Simulation summary

PbHgF4 in P4/mmm, No. 123 by r²SCAN -> energy of formation -2.09 eV per atom
MnVO3 in R-3, No. 148, u: 5.8, double counting: following, kelvin: 600 by PBEsol+DMFT at 600 K with U = 5.8 eV, paramagnetic -> paramagnet's gap by DMFT 0.0 eV, paramagnet's largest lasting local moment along one axis by DMFT 4.7 μB, largest instantaneous local moment along one axis by DMFT 4.76 μB
rock-salt KF, spin-unpolarized by r2SCAN+rVV10 -> shear modulus 18.7 GPa, Young's modulus 48.1 GPa [experiment: KF (Fm-3m): Young's modulus = 41 GPa; KF (rock salt, Fm-3m): shear modulus = 16.41 GPa (300 K, Hill average of single-crystal constants, ultrasonic pulse)]
Fe3O5 in Cmcm by r2SCAN+U -> volume 11.3 Å³ per atom
C4H8PO4N3 in P1 by r2SCAN+D4 -> net moment 0.00 μB per atom
NaAg2MnCl6 in C2/m by r2SCAN+U+rVV10 -> energy of formation -1.15 eV per atom
MnFeSi in Pnma, No. 62 by r²SCAN -> volume 12.3 Å³ per atom
Be2GaPTe2 in P63mc, No. 186 by r²SCAN -> shear modulus 46 GPa, Young's modulus 113 GPa
RbBiHf2O6 in Amm2 by HSEsol -> computed least direct gap 5.51 eV, density 8.86 g/cm³, energy above competing phases 12 meV/atom
Nb3Au2 in I4/mmm by r²SCAN -> net moment 0.00 μB per atom
Li5VO4F in Cm, No. 8 by r²SCAN -> energy of formation -2.45 eV per atom
KFeAs in P4/nmm, No. 129 by GGA-PBE -> computed band gap 0.00 eV
Mn2CoH7 in Imm2, No. 44, double counting: fixed, kelvin: 600 by PBEsol+DMFT at 600 K with a fixed double counting, paramagnetic -> paramagnet's gap by DMFT 0.3 eV, paramagnet's largest lasting local moment along one axis by DMFT 4.1 μB, largest instantaneous local moment along one axis by DMFT 4.18 μB
K2CrAs2 in Cmcm, No. 63 by r²SCAN -> density 3.23 g/cm³, cohesive energy 2.71 eV/atom
Cs2AgCdCl6 in I4/mmm, No. 139 by r²SCAN -> largest atomic moment 0.33 μB, magnetisation 0.00 T, lead of parallel spins over the best other order -11.9 meV per magnetic atom
Mn2Rh in I4/mmm, No. 139 by r²SCAN -> density 8.30 g/cm³, energy above competing phases 22 meV/atom, cohesive energy 4.33 eV/atom, states at Fermi level 0.35 per eV per atom